Formula; Case; Method; Remark; (0/-1) charge transition level above the a-Al2O3 VBM [eV]
V_O defect in the interface region of a-Al2O3 on a-SiO2; site in the amorphous Al2O3 film, 2.6 Å off interface 1, CN = 3 (Al); TASK; "one site in one model; a metastable level in HSE06; the glass itself may hold the carrier; the same calculation in HSE06 missed its lab check"; 5.39